Simulation summary

HgCdBe₂S₄ (I4̄) by r²SCAN => cell volume per atom 19.1 Å³ per atom
Bi₃PdZr₂ (P4̄m2) by HISS => cell volume per atom 23.8 Å³ per atom
NbSi₅C₆ (P3m1) by vdW-DF3-opt1 => cell volume per atom 11.1 Å³ per atom
AgBaNaGeSe₄ (I4̄) by HISS => cell volume per atom 27.7 Å³ per atom